Computed values

Ru(0001) (clean surface), surface Ru atom (bonded to 9 Ru, and to Cl of the adsorbate; level with the adsorbate-free surface's top heavy atom; one of 6 alike) beside intact adsorbed ZrCl4, coverage 0.99 per nm²; r²SCAN ΔSCF on r²SCAN+rVV10 geometries (remark: its lab check passed, but had no case like this); core-level Ru 3d5/2 binding energy (from the Fermi level, calibrated to one measured line): 279.67 eV; core-level Ru 3d5/2 binding-energy shift (relative to the substrate's own line): -0.33 eV; initial-state part of the Ru 3d5/2 shift (relative to the substrate's own line): -0.26 eV; final-state (screening) part of the Ru 3d5/2 shift (relative to the substrate's own line): -0.07 eV
clean RuAl(110), surface Ru atom (bonded to 6 Al and 4 Ru, and to Cl of the adsorbate; 0.1 Å above the adsorbate-free surface's top heavy atom) beside intact adsorbed PCl3, coverage 1.00 per nm²; r²SCAN ΔSCF on r²SCAN+rVV10 geometries (remark: its lab check passed, but had no case like this; its calibration, in a metal, may not carry over; at best metastable, as a reacted form is lower); core-level Ru 3d5/2 binding energy (from the Fermi level, calibrated to one measured line): 278.77 eV